LaCuS2 [P21/c] | r2SCAN | formation energy -1.69 eV/atom
(011)-oriented Cs2 Ga1 Li3 O4 surface [Ibam, No. 72], Li-terminated, with O beneath | r2SCAN | outer atoms move out from slab middle (Li) -0.18 Å
linnaeite (Co3S4), (100) surface, terminated by a half-occupied layer of Co, with 2 S beneath, from the bulk band edges | r2SCAN | electron affinity 5.29 eV
As1 P5 [Cm, No. 8], V_As, in the growth that favours it most | r²SCAN+rVV10 with HSE06 band edges | formation energy with Fermi level at valence band top (charge 0) 1.75 eV | formation energy with Fermi level at valence band top (charge -1) 1.80 eV
Ta1 W7 [P4/mmm, No. 123], single copper impurity atom | r2SCAN (remark: it replaces W; with a chemical potential of 0.0 eV for the replaced atom) | heat of solution from its element 1.83 eV
(001)-oriented Ba10 Cu5 O17 surface [P-1, No. 2], terminated by a half-occupied layer of Cu, with O and BaO beneath | r2SCAN | moment within spheres of topmost atoms (Cu) 0.34 μB
As2 Ca1 Ga2 [R-3m, No. 166], Sn_As | HSE06 | transition level above valence band (0/-1) 0.00 eV | transition level below conduction band (0/-1) 0.40 eV
Sc2GeO5 [C2/c], neutral Ge vacancy, site 8f at 0.17 0.39 0.54, Ge-rich | r2SCAN | change of net moment 0.0 μB
rhombohedral SbI3 [R-3], (10-11) surface, ending in I over I and Sb, from the bulk band edges | HSE06 | electron affinity 3.83 eV
(11-20)-oriented Al1 Ca3 Na3 P4 surface [P63mc, No. 186], terminated by Na (out of NaCaP), with CaP (out of NaCaP) and NaCaAlP2 beneath, from the bulk band edges | r2SCAN | ionization energy 2.64 eV
(010)-oriented K6 O1 S6 Si2 surface [P21/c, No. 14], K-terminated, with S and K beneath, from the bulk band edges | r²SCAN+rVV10 | ionization energy 3.87 eV
(101)-oriented As1 F1 Mn1 Sr1 surface [P4/nmm, No. 129], Sr-terminated, with MnF beneath, from the bulk band edges | r2SCAN | ionization energy 2.50 eV
Ge3 N4 [P31c, No. 159], Ge_N, site 6c at 0.0 0.68 0.04 | HSE06 (remark: further charges may be stable) | transition level above valence band (+3/+1) 1.62 eV | transition level below conduction band (+3/+1) 2.17 eV | transition level above valence band (+1/-1) 2.01 eV | transition level below conduction band (+1/-1) 1.79 eV
4M-YSeF, V_Se, site 2e at 0.16 0.25 0.99 | r²SCAN with HSE06 band edges (remark: further charges may be stable) | emission width at 300 K (hole capture at charge +1) 0.49 eV
(100)-oriented Ca3 O1 Si1 surface [Pm-3m, No. 221], terminated by a half-occupied layer of Ca2O, with CaSi beneath, from the bulk band edges | r2SCAN (remark: The ionisation energy lies outside the usual range, so it may be wrong) | electron affinity 1.38 eV
(210)-oriented Ba2 Bi2 O1 Sr2 surface [I4/mmm, No. 139], Ba2 Bi2 O1 Sr2-terminated, with Ba2 Bi2 O1 Sr2 beneath, from the bulk band edges | HSE06 | electron affinity 2.30 eV
(20-1)-oriented Ag2 Ca6 Sr1 surface [C2/m, No. 12], Ca-terminated, with Ca and Ca beneath | r2SCAN | outer atoms move out from slab middle (Ca) -0.05 Å
F5 Ga1 In2 [C2/c, No. 15] | HSE06 | computed layer band gap 3.83 eV
(10-1)-oriented Ni7 Si8 surface [P2/m, No. 10], Ni-terminated, with Ni2Si2 beneath | r2SCAN | work function 4.41 eV
(20-1)-oriented La1 O6 Y3 surface [C2, No. 5], YO3-terminated, with 2 La beneath, from the bulk band edges | HSE06 | electron affinity 0.07 eV
Si-I, nearest-neighbor Zn_Si–N_Si pair | HSE06 (remark: shallow levels aren't counted) | highest stable charge 0 e | lowest stable charge -1 e
monoclinic ZrO2 [P21/c], Ca on Zr's site next to Sr on Zr's site | HSE06 (remark: the host may rearrange around Ca_Zr–Sr_Zr(-2)) | metastable transition level above valence band (-1/-2) 1.08 eV | metastable transition level below conduction band (-1/-2) 4.13 eV | metastable transition level above valence band (-2/-3) 2.44 eV | metastable transition level below conduction band (-2/-3) 2.76 eV
olivine-type Ca2SiS4, S_Si | r²SCAN with HSE06 band edges | transition level above valence band (-1/-2) 2.43 eV | transition level below conduction band (-1/-2) 1.83 eV | transition level above valence band (-2/-4) 3.40 eV | transition level below conduction band (-2/-4) 0.86 eV
Ca1 P2 Sr1 Zn1 [Cmc21, No. 36], Li_Ca | HSE06 | transition level above valence band (0/-1) 0.02 eV | transition level below conduction band (0/-1) 0.98 eV